## cubic ruthenium diselenide, (001) surface, thickness t = 6.0 Å
r2SCAN meta-GGA results
electron affinity (EA): 4.3 eV

## PbGa2Br6 [R3]
DFT-LDA results
bulk modulus B0: 21 GPa

## Sr4Se3Te [Pmmm]
AM05 results
calculated bandgap energy: 2.0 eV

## Ti5O [C2/c]
r²SCAN+rVV10 results
electronic density of states near the Fermi level (within about 0.4 eV): 0.753 states/eV per atom

## Co7Hf4Si6 [Im-3m], Al dopant on a Co site (6-fold site), 1 of 14 replaced
HSE06 hybrid DFT results
remark: doubtful: it includes the strain energy of another functional's geometry
substitution energy E_sub: 1.7 eV

## WNb2S5Se [Cm], 2D form, thickness of 2 layers
vdW-DF results
electronic density of states near the Fermi level (within about 0.2 eV): 0.681 states/eV per atom

## cubic dititanium carbide
HSE06 hybrid DFT results
electronic density of states near the Fermi level (within about 0.4 eV): 0.331 states/eV per atom

## Hg3AgPd3 [C2/m]
WC results
remark: doubtful: it includes the strain energy of another functional's geometry
mixing energy relative to Pd3Ag4 and Pd3Hg4 in the Immm structure: -78.70 meV per atom